WCrSi4C6 (space group P3m1) by GGA-PBEsol => volume per atom 10.9 Å^3/atom